{"formula": "RhAl", "sg": "Pm-3m", "case": "Co migration by the vacancy mechanism, on Al's site, paired with a vacancy of Al", "xc": "optB86b-vdW on r2SCAN geometries", "remark": "the same calculation in r2SCAN missed its lab check", "activation energy of diffusion at a fixed vacancy concentration [eV]": 2.59}
{"formula": "IrAl", "sg": "Pm-3m", "case": "Na migration by the vacancy mechanism, on Ir's site, paired with a vacancy of Ir", "xc": "DFT (r2SCAN)", "remark": "this method missed its lab check; the ideal crystal is unstable in this method; an upper bound", "activation energy of diffusion at a fixed vacancy concentration [eV]": 5.16}
{"formula": "MoN (molybdenum mononitride)", "sg": "Pnma", "case": "vacancy-mediated migration of Ir, substituting for Mo, with an Mo vacancy partner, cell setting b < c < a", "xc": "RPBE on r2SCAN geometries", "remark": "the same calculation in r2SCAN missed its lab check; the perfect host can distort, which makes this less sure", "activation energy of diffusion at a fixed vacancy concentration [eV]": 2.17}
{"formula": "Nb2N", "sg": "P-31m", "case": "Ta migration by the vacancy mechanism, on Nb's site, paired with a vacancy of Nb", "xc": "PBEsol on r2SCAN geometries", "remark": "the same calculation in r2SCAN missed its lab check", "activation energy of diffusion at a fixed vacancy concentration [eV]": 3.47}
{"formula": "Ru2Al3", "sg": "I4/mmm", "case": "vacancy-mediated migration of Ti, Ru-site substitutional–vacancy pair, vacancy also on the Ru site", "xc": "DFT (r2SCAN)", "remark": "this method missed its lab check; a structure wasn't relaxed in its final electronic state; an upper bound", "activation energy of diffusion at a fixed vacancy concentration [eV]": 3.11}
{"formula": "OsAl", "sg": "Pm-3m", "case": "vacancy-mediated migration of Au, Os-site substitutional–vacancy pair, vacancy also on the Os site", "xc": "DFT (r2SCAN)", "remark": "this method missed its lab check; an upper bound", "activation energy of diffusion at a fixed vacancy concentration [eV]": 2.88}
{"formula": "PtAl2 (platinum dialuminide)", "sg": "Fm-3m", "case": "vacancy-mediated migration of Ta, Al-site substitutional–vacancy pair, vacancy also on the Al site", "xc": "DFT (r2SCAN)", "remark": "this method missed its lab check", "activation energy of diffusion at a fixed vacancy concentration [eV]": 1.32}
{"formula": "RuSi", "sg": "Pm-3m", "case": "Mo migration by the vacancy mechanism, on Ru's site, paired with a vacancy of Ru", "xc": "DFT (r2SCAN)", "remark": "this method missed its lab check; may not be converged with the cell's size; an upper bound", "activation energy of diffusion at a fixed vacancy concentration [eV]": 3.79}
{"formula": "Ni2Al3", "sg": "P-3m1", "case": "vacancy-mediated migration of Si, Ni-site substitutional–vacancy pair, vacancy also on the Ni site", "xc": "PBEsol on r2SCAN geometries", "remark": "the same calculation in r2SCAN missed its lab check; the whole cell distorts, so it may depend on the cell's size; an upper bound", "activation energy of diffusion at a fixed vacancy concentration [eV]": 2.54}
{"formula": "Ta2AlC", "sg": "P6_3/mmc", "case": "vacancy-mediated migration of Sn, Al-site substitutional–vacancy pair, vacancy also on the Al site", "xc": "PBEsol on r2SCAN geometries", "remark": "the same calculation in r2SCAN missed its lab check", "activation energy of diffusion at a fixed vacancy concentration [eV]": 0.40}
{"formula": "CoSi2", "sg": "Fm-3m", "case": "Cd migration by the vacancy mechanism, on Si's site, paired with a vacancy of Si", "xc": "optB86b-vdW on r2SCAN geometries", "remark": "the same calculation in r2SCAN missed its lab check; a structure wasn't relaxed in its final electronic state", "activation energy of diffusion at a fixed vacancy concentration [eV]": 0.75}
{"formula": "RuTi", "sg": "Pm-3m", "case": "vacancy-mediated migration of Mn, Ru-site substitutional–vacancy pair, vacancy also on the Ru site", "xc": "RPBE on r2SCAN geometries", "remark": "the same calculation in r2SCAN missed its lab check; an upper bound", "activation energy of diffusion at a fixed vacancy concentration [eV]": 3.93}